First-principles data

## ZrCl$_3$Br (Pmn2$_1$)
rev-vdW-DF2 results
theoretical direct gap E$_g$,dir: 3.861 eV

## triclinic InLi2RbBr5Cl (No. 1), P = 4 GPa
r2SCAN results
min. optical phonon freq. at Γ (imag. as negative): 44.67 1/cm
ε$_∞$ (isotropic average): 3.151
long-wavelength refractive index n$_∞$ averaged over polarisation directions: 1.775